Simulation summary

the reaction AlH2(Me-amd)* → AlH(Me-amd)* + H* on Al/Rh-terminated RhAl(110), Me-amd: N,N'-dimethylacetamidinate | RPBE//rev-vdW-DF2 | activation barrier from the adsorbed reactant: 0.07 eV | energy of the transition state relative to the gas-phase reactant: -2.47 eV
reaction MoH2Cp2* → MoH2(cyclo[CCHCHCHCH])(Cp)* + H* on Mo(110) precovered with 11.4 NH per nm², lateral cell area: 1.75 nm² | rev-vdW-DF2 (remark: this method missed its lab check on clean surfaces' barriers; it may split as it lands; the layer rearranges into a higher form than its reference, and a lower one may exist; the barrier may be too low, as DFT didn't follow the whole path) | activation barrier from the adsorbed reactant: 1.54 eV
surface reaction CH3CH2C(C)O_ads → CH3CHC(C)O_ads + H_ads on single-crystal Ru(10-15) | r2SCAN+rVV10//rev-vdW-DF2 (remark: the same calculation in rev-vdW-DF2 missed its lab check) | activation barrier from the adsorbed reactant: 0.41 eV
the reaction MoOI3* → MoI3* + O* on Si-terminated hexagonal MoSi2(10-11) | RPBE//rev-vdW-DF2 (remark: the surface itself rearranges; the saddle has no imaginary mode on a rigid slab) | activation barrier from the adsorbed reactant: 0.44 eV
the reaction Ni(NO)* → Ni* + NO* on Ni(111) | RPBE//rev-vdW-DF2 (remark: a ligand is bound by another atom than usual) | activation barrier from the adsorbed reactant: 0.09 eV
dissociation of adsorbed MoOCl2 into adsorbed MoCl2 and O on Mo/N-terminated β-Mo2N(001) | optB88-vdW//rev-vdW-DF2 (remark: the same calculation in rev-vdW-DF2 missed its lab check) | activation barrier from the adsorbed reactant: 0.98 eV
CO2* -> CO* + O* on γ-TiAl(110) with Al termination | optB88-vdW//rev-vdW-DF2 (remark: the same calculation in rev-vdW-DF2 missed its lab check) | activation barrier from the adsorbed reactant: 0.05 eV | energy of the transition state relative to the gas-phase reactant: -1.23 eV
surface reaction CH2F2_ads → CHF2_ads + H_ads on single-crystal Ir(211) | RPBE//rev-vdW-DF2 (remark: the reactant is unbound in this method, so this means little) | activation barrier from the adsorbed reactant: 0.46 eV
reaction Ti(CH3NCH2)(N(CH3)2)2(Cp)* → Ti(N(CH3)2)2(Cp)* + CH3NCH2* on Si-terminated C54-TiSi2(111) | r2SCAN+rVV10//rev-vdW-DF2 (remark: the same calculation in rev-vdW-DF2 missed its lab check) | activation barrier from the adsorbed reactant: 1.62 eV
SiI transfer from adsorbed cyclo[C(CH2CH3)(SiI)CHCHCHCH] to the Si-terminated IrSi(011) surface (axes b < a < c) to leave adsorbed EtCp | r2SCAN+rVV10//rev-vdW-DF2 (remark: the same calculation in rev-vdW-DF2 missed its lab check) | activation barrier from the adsorbed reactant: 0.94 eV
decomposition of adsorbed Ta(NH3)Br2 to adsorbed Ta(NH3)Br and adsorbed Br on the nitrogen-terminated (10-11) face of ε-TaN | RPBE//rev-vdW-DF2 | activation barrier from the adsorbed reactant: 0.03 eV
CH3CCHC* → CH2CCHC* + H* on Al/Ir-terminated IrAl(110) | rev-vdW-DF2 (remark: this method missed its lab check) | activation barrier from the adsorbed reactant: 0.64 eV